orthorhombic cobalt arsenic sulfide (Pca2₁); r2SCAN meta-GGA; static dielectric constant: 22.6